Relaxed structures from a DFT study of these cases:
- a layer of atomic F on the Si-terminated tetragonal WSi2(112) surface; 9.7 F atoms/nm²
- subsurface interstitial F under the Si-terminated tetragonal WSi2(112) surface
- inward diffusion of F at the Si-terminated tetragonal WSi2(112) surface
- outward diffusion of F at the Si-terminated tetragonal WSi2(112) surface
- the transition state for diffusion of F into the Si-terminated tetragonal WSi2(112) surface

They can include metastable forms, forms that only their symmetry keeps from distorting, and reference structures, such as a clean host or a free molecule. Many lattices were held, and may come from another functional. Learned potentials proposed many of the starting structures, and made any amorphous part.

A slab (8 F, 48 Si and 20 W atoms), relaxed in rev-vdW-DF2 with the first 20 atoms held:
76
Lattice="9.1245 0 0 -4.5622 9.0855 0 0 0 24" pbc="T T F"
Si 2.281 3.577 5.5
Si 6.843 3.577 5.5
Si -2.281 8.12 5.5
Si 2.281 8.12 5.5
Si 0 2.423 6.17
Si 4.562 2.423 6.17
Si 0 6.966 6.17
Si 4.562 6.966 6.17
W 2.281 1.302 6.821
W 6.843 1.302 6.821
W -2.281 5.844 6.821
W 2.281 5.844 6.821
Si 0 0.18 7.473
Si 4.562 0.18 7.473
Si 0 4.723 7.473
Si 4.562 4.723 7.473
Si 2.281 3.569 8.143
Si 6.843 3.569 8.143
Si -2.281 8.111 8.143
Si 2.281 8.111 8.143
W 0 2.435 8.81
W 4.562 2.436 8.801
W 0 6.982 8.803
W 4.562 6.982 8.803
Si 2.281 1.295 9.417
Si 6.842 1.295 9.417
Si -2.283 5.839 9.416
Si 2.281 5.839 9.416
Si 0.001 0.153 10.132
Si 4.564 0.16 10.132
Si 0.001 4.7 10.127
Si 4.563 4.699 10.132
W 2.281 3.563 10.757
W 6.844 3.564 10.757
W -2.288 8.111 10.77
W 2.289 8.112 10.77
Si -0.001 2.44 11.426
Si 4.561 2.434 11.416
Si -0.001 6.985 11.409
Si 4.561 6.973 11.415
Si 2.282 1.299 12.101
Si 6.844 1.299 12.1
Si -2.281 5.836 12.1
Si 2.28 5.837 12.101
W 4.563 0.164 12.705
W 0 4.717 12.693
W 4.562 4.697 12.701
W 0.001 0.146 12.775
Si 2.283 3.588 13.381
Si 6.842 3.588 13.381
Si -2.29 8.123 13.405
Si 2.291 8.123 13.406
Si 0.001 2.482 14.022
Si 4.563 6.917 13.994
Si 0 6.971 13.997
Si 4.563 2.385 14.068
W 2.268 1.291 14.644
W 6.86 1.292 14.643
W -2.269 5.792 14.68
W 2.27 5.791 14.679
Si 0.001 0.566 15.57
Si 4.563 0.674 15.851
Si 2.301 3.495 15.931
Si 6.826 3.495 15.932
Si 0.001 5.417 15.89
Si 4.562 5.502 15.923
Si -1.903 8.039 15.988
Si 1.897 8.037 15.986
F 4.565 8.474 16.743
F 4.566 1.211 17.392
F 2.28 3.54 17.548
F 6.846 3.539 17.549
F 0.002 5.544 17.505
F 4.562 5.629 17.535
F -1.959 8.066 17.603
F 1.963 8.062 17.602

A slab (8 F, 48 Si and 20 W atoms), relaxed in rev-vdW-DF2 with the first 20 atoms held:
76
Lattice="9.1245 0 0 -4.5622 9.0855 0 0 0 24" pbc="T T F"
Si 2.281 3.577 5.5
Si 6.843 3.577 5.5
Si -2.281 8.12 5.5
Si 2.281 8.12 5.5
Si 0 2.423 6.17
Si 4.562 2.423 6.17
Si 0 6.966 6.17
Si 4.562 6.966 6.17
W 2.281 1.302 6.821
W 6.843 1.302 6.821
W -2.281 5.844 6.821
W 2.281 5.844 6.821
Si 0 0.18 7.473
Si 4.562 0.18 7.473
Si 0 4.723 7.473
Si 4.562 4.723 7.473
Si 2.281 3.569 8.143
Si 6.843 3.569 8.143
Si -2.281 8.111 8.143
Si 2.281 8.111 8.143
W 0 2.437 8.802
W 4.562 2.437 8.807
W 0 6.98 8.818
W 4.561 6.98 8.799
Si 2.281 1.296 9.415
Si 6.841 1.295 9.415
Si -2.282 5.839 9.418
Si 2.28 5.839 9.419
Si 0.001 0.158 10.125
Si 4.564 0.157 10.136
Si 0.001 4.698 10.127
Si 4.564 4.697 10.131
W 2.276 3.569 10.759
W 6.849 3.569 10.759
W -2.275 8.107 10.767
W 2.276 8.107 10.768
Si -0.002 2.444 11.412
Si 4.561 2.439 11.431
Si 4.561 6.963 11.395
Si -0.001 6.991 11.461
Si 2.284 1.296 12.096
Si 6.84 1.296 12.094
Si -2.272 5.838 12.106
Si 2.273 5.837 12.106
W 0 0.149 12.684
W 4.563 0.18 12.723
W 4.562 4.698 12.698
W 0 4.696 12.783
Si 2.295 3.569 13.376
Si 6.827 3.569 13.375
Si -2.311 8.129 13.397
Si 2.311 8.129 13.398
Si 0.002 2.391 13.97
Si 4.563 6.94 13.966
Si 4.562 2.385 14.129
Si -0.001 7.078 14.151
W 2.26 1.27 14.652
W 6.867 1.271 14.65
W -2.283 5.799 14.663
W 2.285 5.798 14.662
Si 0.001 5.024 15.521
Si 4.563 0.488 15.797
Si 0 0.936 15.897
Si 2.518 3.487 15.939
Si 6.615 3.486 15.94
Si 4.563 5.557 15.909
Si -2.03 8.009 15.968
Si 2.028 8.009 15.966
F 0.001 3.876 16.752
F 4.563 0.974 17.36
F 0.001 0.987 17.514
F 2.733 3.526 17.538
F 6.396 3.526 17.539
F 4.561 5.911 17.487
F -2.207 8.046 17.576
F 2.214 8.049 17.573

A slab (8 F, 48 Si and 20 W atoms), relaxed in rev-vdW-DF2 with the first 20 atoms held:
76
Lattice="9.1245 0 0 -4.5622 9.0855 0 0 0 24" pbc="T T F"
Si 2.281 3.577 5.5
Si 6.843 3.577 5.5
Si -2.281 8.12 5.5
Si 2.281 8.12 5.5
Si 0 2.423 6.17
Si 4.562 2.423 6.17
Si 0 6.966 6.17
Si 4.562 6.966 6.17
W 2.281 1.302 6.821
W 6.843 1.302 6.821
W -2.281 5.844 6.821
W 2.281 5.844 6.821
Si 0 0.18 7.473
Si 4.562 0.18 7.473
Si 0 4.723 7.473
Si 4.562 4.723 7.473
Si 2.281 3.569 8.143
Si 6.843 3.569 8.143
Si -2.281 8.111 8.143
Si 2.281 8.111 8.143
W 0 2.436 8.807
W 4.562 2.436 8.801
W -0.001 6.981 8.803
W 4.562 6.981 8.803
Si 2.279 1.294 9.417
Si 6.843 1.295 9.418
Si -2.281 5.838 9.417
Si 2.278 5.838 9.417
Si 0.001 0.161 10.137
Si 4.564 0.157 10.129
Si 0.001 4.698 10.137
Si 4.563 4.703 10.125
W 2.276 3.566 10.761
W 6.848 3.566 10.762
W -2.281 8.11 10.771
W 2.281 8.11 10.771
Si -0.002 2.436 11.432
Si 4.56 2.436 11.396
Si -0.002 6.967 11.406
Si 4.56 6.985 11.411
Si 2.276 1.299 12.1
Si 6.848 1.299 12.101
Si -2.284 5.839 12.105
Si 2.282 5.839 12.104
W 0 0.165 12.723
W 4.561 0.157 12.701
W -0.001 4.7 12.719
W 4.561 4.71 12.688
Si 2.285 3.587 13.383
Si 6.838 3.587 13.383
Si -2.252 8.135 13.41
Si 2.25 8.135 13.41
Si 4.563 2.433 13.958
Si 0 6.944 13.991
Si 4.562 6.972 13.989
Si -0.001 2.372 14.116
W 2.317 1.286 14.662
W 6.807 1.287 14.662
W -2.293 5.798 14.686
W 2.295 5.798 14.685
Si 0 0.571 15.863
Si 4.561 0.994 15.914
Si 2.225 3.514 15.938
Si 6.904 3.515 15.939
Si 0.001 5.518 15.915
Si 4.563 5.474 15.911
Si -2.526 8.063 15.982
Si 2.53 8.064 15.981
F -0.001 1.115 17.405
F 4.562 1.185 17.523
F 0.004 5.745 17.517
F 4.565 5.655 17.522
F 2.223 3.553 17.553
F 6.905 3.553 17.554
F -2.246 8.102 17.576
F 2.246 8.101 17.574

A slab (8 F, 48 Si and 20 W atoms), relaxed in rev-vdW-DF2 with the first 20 atoms held:
76
Lattice="9.1245 0 0 -4.5622 9.0855 0 0 0 24" pbc="T T F"
Si 2.281 3.577 5.5
Si 6.843 3.577 5.5
Si -2.281 8.12 5.5
Si 2.281 8.12 5.5
Si 0 2.423 6.17
Si 4.562 2.423 6.17
Si 0 6.966 6.17
Si 4.562 6.966 6.17
W 2.281 1.302 6.821
W 6.843 1.302 6.821
W -2.281 5.844 6.821
W 2.281 5.844 6.821
Si 0 0.18 7.473
Si 4.562 0.18 7.473
Si 0 4.723 7.473
Si 4.562 4.723 7.473
Si 2.281 3.569 8.143
Si 6.843 3.569 8.143
Si -2.281 8.111 8.143
Si 2.281 8.111 8.143
W -0.001 2.435 8.807
W 4.561 2.438 8.808
W 0.001 6.982 8.811
W 4.56 6.984 8.806
Si 2.278 1.298 9.423
Si 6.844 1.293 9.415
Si -2.282 5.841 9.411
Si 2.28 5.84 9.417
Si 0 0.161 10.141
Si 4.565 0.154 10.119
Si 0.001 4.694 10.109
Si 4.563 4.699 10.126
W 6.844 3.562 10.743
W 2.28 3.563 10.754
W -2.272 8.109 10.766
W 2.273 8.11 10.778
Si 4.553 2.435 11.449
Si 4.557 6.979 11.425
Si -0.001 2.438 11.455
Si 0.002 7 11.457
Si 2.285 1.283 12.11
Si 6.836 1.289 12.095
Si -2.279 5.839 12.067
Si 2.277 5.844 12.09
W 0.003 0.159 12.709
W 4.556 0.166 12.749
W 0.006 4.693 12.722
W 4.56 4.698 12.69
Si 6.831 3.546 13.332
Si 2.28 3.537 13.363
Si -2.351 8.117 13.432
Si 2.366 8.115 13.483
Si 0.017 2.407 14.139
Si 4.559 6.888 14.056
Si -0.028 6.964 14.128
Si 4.59 2.503 14.208
W 6.817 1.324 14.611
W -2.275 5.789 14.601
W 2.271 5.77 14.623
W 2.34 1.264 14.701
Si -0.007 4.696 15.32
Si 4.607 0.277 15.355
Si 4.591 5.182 15.789
Si 2.643 3.483 15.927
Si 6.727 3.53 15.911
Si 1.646 7.7 16.035
Si -1.96 7.812 16.06
F 8.182 0.676 16.311
Si 0.746 0.849 16.556
F -3.689 8.302 17.065
F 4.613 5.558 17.378
F 6.839 3.499 17.532
F 2.555 3.576 17.545
F -1.304 7.75 17.553
F 1.889 7.948 17.613
F 0.658 1.593 17.97

A slab (8 F, 48 Si and 20 W atoms), relaxed in rev-vdW-DF2 with the first 20 atoms held:
76
Lattice="9.1245 0 0 -4.5622 9.0855 0 0 0 24" pbc="T T F"
Si 2.281 3.577 5.5
Si 6.843 3.577 5.5
Si -2.281 8.12 5.5
Si 2.281 8.12 5.5
Si 0 2.423 6.17
Si 4.562 2.423 6.17
Si 0 6.966 6.17
Si 4.562 6.966 6.17
W 2.281 1.302 6.821
W 6.843 1.302 6.821
W -2.281 5.844 6.821
W 2.281 5.844 6.821
Si 0 0.18 7.473
Si 4.562 0.18 7.473
Si 0 4.723 7.473
Si 4.562 4.723 7.473
Si 2.281 3.569 8.143
Si 6.843 3.569 8.143
Si -2.281 8.111 8.143
Si 2.281 8.111 8.143
W -0.001 2.436 8.799
W 4.562 2.437 8.811
W 0 6.98 8.808
W 4.562 6.981 8.799
Si 2.28 1.297 9.417
Si 6.842 1.297 9.417
Si -2.281 5.839 9.419
Si 2.28 5.839 9.419
Si 0.002 0.155 10.123
Si 4.563 0.15 10.115
Si 0.001 4.706 10.136
Si 4.564 4.697 10.134
W 2.289 3.564 10.762
W 6.836 3.564 10.762
W -2.275 8.112 10.766
W 2.276 8.112 10.766
Si -0.001 2.436 11.393
Si 4.561 2.44 11.444
Si 4.562 6.962 11.397
Si 0 6.997 11.45
Si 2.288 1.3 12.1
Si 6.838 1.3 12.099
Si -2.279 5.837 12.109
Si 2.28 5.837 12.109
W 0.001 0.148 12.686
W 0 4.709 12.694
W 4.563 4.698 12.713
W 4.564 0.17 12.757
Si 2.258 3.593 13.395
Si 6.867 3.593 13.395
Si -2.322 8.116 13.395
Si 2.323 8.115 13.395
Si 0.002 2.403 13.945
Si 4.564 6.93 13.975
Si 0 6.953 14.093
Si 4.563 2.431 14.163
W 2.251 1.279 14.649
W 6.878 1.278 14.649
W -2.277 5.805 14.694
W 2.281 5.805 14.694
Si 4.565 0.207 15.355
Si 0.001 0.955 15.888
Si 4.564 5.534 15.916
Si 2.426 3.5 15.954
Si 6.705 3.501 15.953
Si -2.094 8.017 16.002
Si 2.094 8.016 16.001
Si 0.002 5.372 16.104
F -0.001 3.794 16.74
F 0.003 1.009 17.506
F 2.703 3.486 17.548
F 6.423 3.487 17.547
F 4.565 5.866 17.501
F 0.005 6.179 17.518
F -2.255 8.151 17.602
F 2.259 8.151 17.602

A slab (8 F, 48 Si and 20 W atoms), relaxed in rev-vdW-DF2 with the first 20 atoms held:
76
Lattice="9.1245 0 0 -4.5622 9.0855 0 0 0 24" pbc="T T F"
Si 2.281 3.577 5.5
Si 6.843 3.577 5.5
Si -2.281 8.12 5.5
Si 2.281 8.12 5.5
Si 0 2.423 6.17
Si 4.562 2.423 6.17
Si 0 6.966 6.17
Si 4.562 6.966 6.17
W 2.281 1.302 6.821
W 6.843 1.302 6.821
W -2.281 5.844 6.821
W 2.281 5.844 6.821
Si 0 0.18 7.473
Si 4.562 0.18 7.473
Si 0 4.723 7.473
Si 4.562 4.723 7.473
Si 2.281 3.569 8.143
Si 6.843 3.569 8.143
Si -2.281 8.111 8.143
Si 2.281 8.111 8.143
W -0.001 2.437 8.804
W 4.563 2.437 8.809
W 0 6.979 8.818
W 4.561 6.981 8.799
Si 2.281 1.296 9.417
Si 6.843 1.295 9.416
Si -2.281 5.839 9.417
Si 2.28 5.839 9.417
Si 0.002 0.158 10.128
Si 4.563 0.151 10.116
Si 0.001 4.699 10.134
Si 4.565 4.697 10.124
W 2.281 3.566 10.758
W 6.846 3.566 10.76
W -2.276 8.11 10.762
W 2.276 8.108 10.763
Si 0.003 2.44 11.427
Si 4.562 2.437 11.444
Si 4.564 6.963 11.402
Si -0.002 7.001 11.472
Si 2.292 1.294 12.104
Si 6.835 1.293 12.098
Si -2.275 5.836 12.098
Si 2.276 5.832 12.096
W 0.001 0.147 12.684
W 4.562 0.18 12.735
W 4.565 4.692 12.685
W 0.001 4.695 12.77
Si 2.267 3.563 13.387
Si 6.861 3.563 13.383
Si -2.327 8.116 13.418
Si 2.334 8.11 13.4
Si 0.008 2.366 14.013
Si 4.546 6.879 13.999
Si -0.019 7.063 14.144
Si 4.572 2.469 14.233
W -2.285 5.806 14.641
W 2.268 5.801 14.636
W 2.272 1.27 14.655
W 6.884 1.261 14.65
Si 4.541 0.247 15.349
Si -0.014 5.059 15.541
Si 4.554 5.269 15.82
Si 2.609 3.47 15.939
Si 6.526 3.469 15.929
Si 0.008 0.921 16.02
Si 2.017 7.985 15.976
Si -2.42 7.985 16.054
F 4.916 8.244 16.559
F -0.009 3.958 16.777
F 4.56 5.625 17.407
F 6.434 3.448 17.544
F -0.028 1.409 17.559
F 2.664 3.466 17.555
F -1.893 8.044 17.586
F 2.089 8.081 17.591

A slab (8 F, 48 Si and 20 W atoms), relaxed in rev-vdW-DF2 with the first 20 atoms held:
76
Lattice="9.1245 0 0 -4.5622 9.0855 0 0 0 24" pbc="T T F"
Si 2.281 3.577 5.5
Si 6.843 3.577 5.5
Si -2.281 8.12 5.5
Si 2.281 8.12 5.5
Si 0 2.423 6.17
Si 4.562 2.423 6.17
Si 0 6.966 6.17
Si 4.562 6.966 6.17
W 2.281 1.302 6.821
W 6.843 1.302 6.821
W -2.281 5.844 6.821
W 2.281 5.844 6.821
Si 0 0.18 7.473
Si 4.562 0.18 7.473
Si 0 4.723 7.473
Si 4.562 4.723 7.473
Si 2.281 3.569 8.143
Si 6.843 3.569 8.143
Si -2.281 8.111 8.143
Si 2.281 8.111 8.143
W 0 2.437 8.805
W 4.562 2.437 8.808
W 0 6.979 8.818
W 4.562 6.982 8.799
Si 2.28 1.297 9.417
Si 6.843 1.297 9.417
Si -2.281 5.839 9.417
Si 2.28 5.839 9.417
Si 0.002 0.159 10.128
Si 4.564 0.152 10.114
Si 0.002 4.696 10.133
Si 4.565 4.697 10.124
W 2.28 3.566 10.758
W 6.846 3.567 10.758
W -2.273 8.109 10.764
W 2.275 8.108 10.763
Si 0 2.443 11.436
Si 4.563 2.439 11.444
Si 4.562 6.962 11.403
Si 0 6.997 11.47
Si 2.293 1.295 12.102
Si 6.836 1.295 12.101
Si -2.274 5.833 12.097
Si 2.278 5.833 12.097
W 0.002 0.147 12.682
W 4.565 0.178 12.733
W 4.564 4.694 12.686
W 0.002 4.693 12.776
Si 2.268 3.562 13.382
Si 6.86 3.562 13.382
Si -2.336 8.114 13.401
Si 2.339 8.114 13.4
Si 0.005 2.348 14.048
Si 4.565 6.889 14.007
Si 0.004 7.062 14.14
Si 4.565 2.47 14.226
W 2.273 1.268 14.65
W 6.862 1.267 14.65
W -2.27 5.802 14.643
W 2.278 5.803 14.642
Si 4.568 0.238 15.337
Si 0.005 5.042 15.532
Si 4.566 5.315 15.84
Si 2.587 3.474 15.931
Si 6.551 3.471 15.935
Si 0.005 0.846 16.044
Si -2.101 7.99 15.998
Si 2.112 7.991 15.997
F 4.571 8.283 16.507
F 0.003 3.971 16.792
F 4.564 5.644 17.428
F 0.007 1.453 17.543
F 2.688 3.465 17.545
F 6.443 3.466 17.548
F -1.996 8.068 17.61
F 2.012 8.069 17.609

A slab (8 F, 48 Si and 20 W atoms), relaxed in rev-vdW-DF2 with the first 20 atoms held:
76
Lattice="9.1245 0 0 -4.5622 9.0855 0 0 0 24" pbc="T T F"
Si 2.281 3.577 5.5
Si 6.843 3.577 5.5
Si -2.281 8.12 5.5
Si 2.281 8.12 5.5
Si 0 2.423 6.17
Si 4.562 2.423 6.17
Si 0 6.966 6.17
Si 4.562 6.966 6.17
W 2.281 1.302 6.821
W 6.843 1.302 6.821
W -2.281 5.844 6.821
W 2.281 5.844 6.821
Si 0 0.18 7.473
Si 4.562 0.18 7.473
Si 0 4.723 7.473
Si 4.562 4.723 7.473
Si 2.281 3.569 8.143
Si 6.843 3.569 8.143
Si -2.281 8.111 8.143
Si 2.281 8.111 8.143
W 0 2.438 8.805
W 4.561 2.438 8.809
W 0 6.979 8.817
W 4.561 6.977 8.805
Si 2.28 1.298 9.41
Si 6.842 1.298 9.42
Si -2.283 5.835 9.414
Si 2.28 5.844 9.422
Si 0.002 0.149 10.108
Si 4.564 0.15 10.11
Si 0.002 4.698 10.13
Si 4.562 4.704 10.135
W -2.278 8.103 10.748
W 2.274 3.571 10.76
W 6.852 3.565 10.763
W 2.279 8.107 10.773
Si -0.009 2.44 11.45
Si 4.57 2.453 11.452
Si 0.004 6.991 11.483
Si 4.555 6.979 11.454
Si 2.288 1.3 12.061
Si 6.838 1.276 12.092
Si -2.281 5.822 12.088
Si 2.284 5.841 12.118
W 0.008 0.159 12.694
W 4.555 0.185 12.705
W 4.561 4.708 12.702
W 0.005 4.676 12.779
Si -2.281 8.076 13.338
Si 6.839 3.544 13.38
Si 2.286 3.575 13.368
Si 2.285 8.098 13.472
Si -0.003 2.381 14.113
Si 4.563 2.5 14.249
Si 0.003 7.04 14.199
Si 4.563 6.964 14.189
W 2.298 1.286 14.582
W -2.268 5.785 14.618
W 6.835 1.257 14.658
W 2.261 5.776 14.676
Si 0.066 0.229 15.285
Si 4.518 0.191 15.282
Si -0.027 4.962 15.491
Si 4.591 5.09 15.745
Si 2.567 3.445 15.926
Si 6.557 3.421 15.959
Si -2.198 7.985 15.961
F 2.269 7.255 16.535
F -0.011 3.886 16.769
Si 2.289 8.953 16.805
F 4.537 5.573 17.306
F 2.644 3.38 17.542
F 6.485 3.455 17.578
F -2.214 8.119 17.572
F 3.54 9.039 17.84
F 1.05 9.056 17.853

A slab (8 F, 48 Si and 20 W atoms), relaxed in rev-vdW-DF2 with the first 20 atoms held:
76
Lattice="9.1245 0 0 -4.5622 9.0855 0 0 0 24" pbc="T T F"
Si 2.281 3.577 5.5
Si 6.843 3.577 5.5
Si -2.281 8.12 5.5
Si 2.281 8.12 5.5
Si 0 2.423 6.17
Si 4.562 2.423 6.17
Si 0 6.966 6.17
Si 4.562 6.966 6.17
W 2.281 1.302 6.821
W 6.843 1.302 6.821
W -2.281 5.844 6.821
W 2.281 5.844 6.821
Si 0 0.18 7.473
Si 4.562 0.18 7.473
Si 0 4.723 7.473
Si 4.562 4.723 7.473
Si 2.281 3.569 8.143
Si 6.843 3.569 8.143
Si -2.281 8.111 8.143
Si 2.281 8.111 8.143
W 0 2.438 8.801
W 4.562 2.439 8.805
W 0 6.978 8.812
W 4.562 6.98 8.799
Si 2.279 1.299 9.415
Si 6.844 1.299 9.415
Si -2.283 5.84 9.421
Si 2.281 5.84 9.421
Si 0.001 0.157 10.123
Si 4.564 0.151 10.107
Si 0.001 4.697 10.131
Si 4.564 4.701 10.136
W 2.28 3.569 10.766
W 6.847 3.57 10.767
W -2.271 8.11 10.761
W 2.272 8.11 10.759
Si 4.562 2.443 11.42
Si -0.001 2.453 11.414
Si 4.56 6.97 11.406
Si -0.001 6.985 11.452
Si 2.285 1.302 12.093
Si 6.844 1.301 12.091
Si -2.273 5.836 12.116
Si 2.271 5.836 12.115
W 0 0.16 12.684
W 4.564 0.168 12.722
W 4.561 4.702 12.704
W 0 4.697 12.787
Si 2.311 3.586 13.439
Si 6.806 3.582 13.434
Si -2.338 8.12 13.387
Si 2.339 8.12 13.387
Si 0.017 2.391 13.963
Si 4.555 6.946 13.991
Si 4.58 2.378 14.053
Si -0.005 7.082 14.104
W 2.269 1.269 14.646
W 6.88 1.269 14.647
W -2.31 5.823 14.681
W 2.286 5.83 14.681
Si 4.569 0.282 15.355
Si -0.003 5.102 15.482
Si 0.017 0.878 15.853
Si 4.55 5.531 15.992
Si -2.083 8.013 15.988
Si 2.084 8.02 15.99
Si 2.519 3.45 16.072
Si 6.936 3.449 16.083
F -0.337 3.718 16.602
F 4.243 3.701 16.564
F 0.007 0.89 17.475
F 4.563 6.084 17.517
F 2.024 3.509 17.612
F -2.073 8.132 17.604
F 2.098 8.137 17.604
F 6.545 3.488 17.651

A slab (8 F, 48 Si and 20 W atoms), relaxed in rev-vdW-DF2 with the first 20 atoms held:
76
Lattice="9.1245 0 0 -4.5622 9.0855 0 0 0 24" pbc="T T F"
Si 2.281 3.577 5.5
Si 6.843 3.577 5.5
Si -2.281 8.12 5.5
Si 2.281 8.12 5.5
Si 0 2.423 6.17
Si 4.562 2.423 6.17
Si 0 6.966 6.17
Si 4.562 6.966 6.17
W 2.281 1.302 6.821
W 6.843 1.302 6.821
W -2.281 5.844 6.821
W 2.281 5.844 6.821
Si 0 0.18 7.473
Si 4.562 0.18 7.473
Si 0 4.723 7.473
Si 4.562 4.723 7.473
Si 2.281 3.569 8.143
Si 6.843 3.569 8.143
Si -2.281 8.111 8.143
Si 2.281 8.111 8.143
W -0.001 2.437 8.804
W 4.563 2.437 8.811
W 0 6.98 8.808
W 4.561 6.982 8.804
Si 2.28 1.296 9.418
Si 6.842 1.295 9.418
Si -2.282 5.838 9.416
Si 2.281 5.838 9.416
Si 0.001 0.157 10.132
Si 4.563 0.153 10.114
Si 0.001 4.703 10.13
Si 4.564 4.696 10.131
W 2.288 3.564 10.761
W 6.838 3.563 10.763
W -2.28 8.112 10.766
W 2.28 8.111 10.765
Si 0.001 2.433 11.412
Si -0.003 6.997 11.436
Si 4.564 6.966 11.415
Si 4.561 2.437 11.453
Si 2.296 1.297 12.106
Si 6.832 1.296 12.103
Si -2.281 5.837 12.097
Si 2.281 5.834 12.095
W 0.001 0.151 12.698
W 4.563 0.163 12.742
W 0.001 4.712 12.691
W 4.564 4.692 12.706
Si 2.238 3.578 13.392
Si 6.886 3.579 13.387
Si -2.33 8.116 13.421
Si 2.337 8.111 13.4
Si 0.008 2.403 13.994
Si 4.544 6.869 14.035
Si -0.016 6.997 14.039
Si 4.573 2.486 14.254
W 2.264 1.278 14.657
W 6.896 1.271 14.655
W -2.273 5.801 14.661
W 2.247 5.798 14.655
Si 4.541 0.275 15.342
Si 4.554 5.176 15.815
Si 2.506 3.492 15.939
Si 6.645 3.493 15.93
Si -0.021 5.44 15.902
Si 0.016 0.959 15.999
Si 2.065 8.026 15.979
Si -2.451 8.004 16.069
F 4.908 8.286 16.606
F 4.56 5.528 17.407
F -0.006 1.559 17.504
F 6.709 3.501 17.547
F -0.005 5.535 17.517
F 2.395 3.517 17.553
F -1.902 8.074 17.591
F 2.182 8.12 17.589

A slab (8 F, 48 Si and 20 W atoms), relaxed in rev-vdW-DF2 with the first 20 atoms held:
76
Lattice="9.1245 0 0 -4.5622 9.0855 0 0 0 24" pbc="T T F"
Si 2.281 3.577 5.5
Si 6.843 3.577 5.5
Si -2.281 8.12 5.5
Si 2.281 8.12 5.5
Si 0 2.423 6.17
Si 4.562 2.423 6.17
Si 0 6.966 6.17
Si 4.562 6.966 6.17
W 2.281 1.302 6.821
W 6.843 1.302 6.821
W -2.281 5.844 6.821
W 2.281 5.844 6.821
Si 0 0.18 7.473
Si 4.562 0.18 7.473
Si 0 4.723 7.473
Si 4.562 4.723 7.473
Si 2.281 3.569 8.143
Si 6.843 3.569 8.143
Si -2.281 8.111 8.143
Si 2.281 8.111 8.143
W -0.004 2.436 8.815
W 4.564 2.44 8.803
W 0 6.978 8.805
W 4.564 6.98 8.8
Si 2.279 1.301 9.415
Si 6.844 1.302 9.419
Si -2.281 5.84 9.416
Si 2.281 5.841 9.415
Si 0.002 0.155 10.124
Si 4.564 0.153 10.106
Si -0.001 4.694 10.119
Si 4.567 4.702 10.131
W -2.278 8.113 10.747
W 2.277 3.559 10.755
W 6.847 3.568 10.779
W 2.279 8.112 10.753
Si 4.57 2.437 11.432
Si 0.001 6.992 11.446
Si 4.564 6.985 11.429
Si -0.006 2.465 11.479
Si 2.274 1.296 12.089
Si 6.856 1.308 12.08
Si -2.267 5.831 12.091
Si 2.276 5.828 12.071
W 4.582 0.166 12.721
W 0.01 4.725 12.738
W 4.552 4.701 12.686
W -0.013 0.133 12.776
Si -2.301 8.095 13.346
Si 2.332 3.573 13.4
Si 2.31 8.083 13.364
Si 6.781 3.591 13.555
Si 4.558 6.876 14.025
Si 4.554 2.431 14.079
Si -0.042 2.521 14.159
Si -0.021 6.998 14.187
W 2.262 1.264 14.612
W -2.266 5.896 14.614
W 6.848 1.215 14.668
W 2.241 5.816 14.657
Si 4.514 0.313 15.294
Si 0.014 0.394 15.437
Si -0.109 4.777 15.406
Si 1.805 3.389 15.948
Si 1.788 7.959 15.939
Si -2.019 8.036 15.967
F 5.453 5.054 16.311
Si 3.86 5.641 16.4
F 4.515 8.372 16.711
Si 6.83 2.246 16.826
F 1.991 3.467 17.569
F -1.958 8.1 17.589
F 1.767 8.055 17.567
F 5.548 2.597 17.737
F -1.087 2.594 17.834
F 3.861 5.912 17.971

A slab (8 F, 48 Si and 20 W atoms), relaxed in rev-vdW-DF2 with the first 20 atoms held:
76
Lattice="9.1245 0 0 -4.5622 9.0855 0 0 0 24" pbc="T T F"
Si 2.281 3.577 5.5
Si 6.843 3.577 5.5
Si -2.281 8.12 5.5
Si 2.281 8.12 5.5
Si 0 2.423 6.17
Si 4.562 2.423 6.17
Si 0 6.966 6.17
Si 4.562 6.966 6.17
W 2.281 1.302 6.821
W 6.843 1.302 6.821
W -2.281 5.844 6.821
W 2.281 5.844 6.821
Si 0 0.18 7.473
Si 4.562 0.18 7.473
Si 0 4.723 7.473
Si 4.562 4.723 7.473
Si 2.281 3.569 8.143
Si 6.843 3.569 8.143
Si -2.281 8.111 8.143
Si 2.281 8.111 8.143
W 0 2.434 8.816
W 4.562 2.458 8.811
W -0.001 6.968 8.82
W 4.562 6.975 8.822
Si 2.264 1.304 9.42
Si 6.861 1.304 9.419
Si -2.283 5.828 9.424
Si 2.281 5.828 9.425
Si 0.001 0.146 10.14
Si 4.564 0.299 10.081
Si 0.002 4.652 10.12
Si 4.565 4.686 10.148
W 2.265 3.562 10.783
W 6.862 3.562 10.782
W -2.294 8.108 10.768
W 2.296 8.108 10.768
Si 0.001 7.364 11.227
Si 4.562 6.946 11.446
Si 0 2.375 11.474
Si 4.563 2.455 11.49
Si 2.262 1.268 12.115
Si 6.866 1.268 12.116
Si -2.397 5.786 12.149
Si 2.399 5.784 12.148
F 0 6.404 12.564
W 0.002 0.062 12.716
W 4.564 4.669 12.737
W 4.564 0.289 12.752
W 0.003 4.386 12.942
Si 2.288 3.481 13.424
Si 6.84 3.483 13.423
Si -2.211 8.046 13.403
Si 2.214 8.045 13.404
Si 0.002 2.215 14.113
Si 4.565 2.478 14.235
Si 4.564 6.913 14.151
W 2.316 1.196 14.664
W 6.813 1.196 14.663
W -2.268 5.748 14.695
W 2.274 5.747 14.695
Si 0.004 7.057 14.984
Si 4.566 0.259 15.449
Si 0.002 4.76 15.465
Si 4.566 5.063 15.807
Si 0.003 0.642 15.897
Si 2.67 3.344 16.008
Si 6.459 3.341 16.008
Si -2.489 7.996 15.978
Si 2.502 7.997 15.977
F 0.003 3.788 16.8
F 4.566 5.585 17.359
F 0.003 0.985 17.483
F 2.695 3.34 17.626
F 6.436 3.337 17.626
F -2.363 8.017 17.594
F 2.372 8.016 17.593
